Calculated properties

1. orthorhombic OsSbP in Pmn2₁: DFT-r2SCAN (remark: without LO-TO splitting) highest zone-center phonon 449 cm-1
2. Ta2VSi in I-42m: DFT-r2SCAN largest atomic moment 0.73 μB, magnetisation 0.00 T, size of the spin polarisation at Fermi level 0.0 %, lead of parallel spins over the best other order -26.2 meV per magnetic atom
3. rhombohedral calcium zirconium borate in R3̄: r2SCAN, of the electrons alone, at long wavelengths refractive index 1.813, birefringence 0.134
4. orthorhombic silver pertechnetate in Pmn2₁: DD-r2SCANH with spin-orbit coupling excess of the least direct gap over the band gap by DD-r2SCANH 0.31 eV
5. Lu4Os in I4/mmm: DFT-PBEsol magnetic moment 0.0 μB/atom
6. orthorhombic LaBiO₂Se in Cmcm: r2SCAN+rVV10 calculated band gap 2.3 eV
7. CaO in P63/mmc, temperature: 300, bands: hse06, doping: 19: r2SCAN's bands fitted to HSE06's (with spin-orbit coupling) band gap of the bands used, in HSE06 with spin-orbit coupling, negative for an overlap 5.17 eV
8. orthorhombic Ca₂HfS₄ in Cmmm, carriers: electrons: HSE06 with spin-orbit coupling where it matters electron effective mass 0.53 m_e
9. hexagonal TlNbTe₂ in P6̄m2, wavelength: 633, thickness: 10: r2SCAN, from the optical spectrum plasma energy of the free electrons 3.03 eV
10. ScSbF6 in R-3: DFT-r2SCAN magnetic moment 0.0 μB/atom
11. rhombohedral GeSb₂Se₄ in R3̄m: DFT-r2SCAN magnetic moment 0.0 μB/atom
12. monoclinic Cs₂Au₂P₂S₆ in C2/m: r2SCAN+rVV10 calculated band gap 2.0 eV